DFT results

- HfNiGeSi (P21/m), (010) surface, 5.5 Å film: PBE N(E) within ~0.2 eV of E_F 0.713 states/eV per atom
- monoclinic InAlSe2Te (Cm), nanosheet, 1 monolayer: PBEsol+D3 N(E) within ~0.2 eV of E_F 0.118 states/eV per atom
- (010)-oriented hexagonal WTiSi2 surface (P-6m2), 5.9-Å-thick slab: r²SCAN N(E) within ~0.2 eV of E_F 0.826 states/eV per atom
- (110)-oriented cubic HgLi3 surface (Fm-3m), 6.9-Å-thick slab: r²SCAN N(E) within ~0.2 eV of E_F 0.510 states/eV per atom
- (010)-oriented orthorhombic VCrAs2 surface (Pmc21), 12.3-Å-thick slab: r²SCAN N(E) within ~0.2 eV of E_F 0.617 states/eV per atom
- (110)-oriented tetragonal Fe5Co4Ni surface (P4/mmm), 7.9-Å-thick slab: WC N(E) within ~0.2 eV of E_F 0.687 states/eV per atom, spin polarisation near the Fermi level -54.29 %, max. atomic spin moment m_s 3.000 μ_B
- MnFe, (101) film, about 8 Å thick ({111} on the underlying cubic axes): PBE (remark: doubtful) N(E) within ~0.2 eV of E_F 1.369 states/eV per atom
- (001)-oriented monoclinic Be3Cu surface (C2/m), 12.8-Å-thick slab: LDA N(E) within ~0.2 eV of E_F 0.180 states/eV per atom
- delta′-NbN (P63/mmc), (11-20) surface, 9.0 Å film: PBEsol N(E) within ~0.2 eV of E_F 0.423 states/eV per atom
- W, film, in (110) orientation,, with a thickness of about 11 Å: PBEsol N(E) within ~0.2 eV of E_F 0.694 states/eV per atom
- (100)-oriented tetragonal CaFeCoP2 surface (I-4m2), 7.6-Å-thick slab: PBE+D2 (remark: doubtful) N(E) within ~0.2 eV of E_F 0.944 states/eV per atom
- NbSn2 (Fddd), (010) surface, 7.4 Å film: PBE N(E) within ~0.2 eV of E_F 0.739 states/eV per atom
- (110)-oriented cubic NbC surface (F-43m), 10.2-Å-thick slab: SCAN N(E) within ~0.2 eV of E_F 0.377 states/eV per atom
- monoclinic ZrSnTe4 (P2/m): PBE N(E) within ~0.2 eV of E_F 0.460 states/eV per atom
- B2 NiAl (Pm-3m), (110) surface, 6.1 Å film: PBEsol N(E) within ~0.2 eV of E_F 0.477 states/eV per atom
- (0001)-oriented trigonal CoCu2 surface (P-3m1), 19.0-Å-thick slab: PBEsol N(E) within ~0.2 eV of E_F 0.871 states/eV per atom, spin polarisation near the Fermi level -59.61 %, max. atomic spin moment m_s 1.612 μ_B
- (001)-oriented monoclinic PdNiSi2 surface (P21), 13.9-Å-thick slab: r²SCAN N(E) within ~0.2 eV of E_F 0.372 states/eV per atom
- SnPtTe4 (C2/m): PBE N(E) within ~0.2 eV of E_F 0.421 states/eV per atom
- (10-10)-oriented rhombohedral PtAu surface (R-3m), 6.6-Å-thick slab: PBE (remark: doubtful) N(E) within ~0.2 eV of E_F 0.874 states/eV per atom
- TiSi, film, in (001) orientation,, ~10 Å thick, outermost Si replaced by Cu: LDA N(E) within ~0.2 eV of E_F 0.965 states/eV per atom, spin polarisation near the Fermi level 4.39 %, max. atomic spin moment m_s 0.088 μ_B
- WMo2N3 (P-6m2), (11-20) surface, 5.7 Å film: PBE N(E) within ~0.2 eV of E_F 0.412 states/eV per atom
- CoMnCTe (Pmn21), (100) surface, 8.8 Å film: PBEsol N(E) within ~0.2 eV of E_F 0.754 states/eV per atom, spin polarisation near the Fermi level 1.52 %, max. atomic spin moment m_s 1.759 μ_B
- orthorhombic TiOBr (Pmmn): r2SCAN+rVV10 N(E) within ~0.2 eV of E_F 0.543 states/eV per atom
- Cu, film, in (111) orientation,, ~10 Å thick, outermost Cu replaced by Sb: LDA N(E) within ~0.2 eV of E_F 0.325 states/eV per atom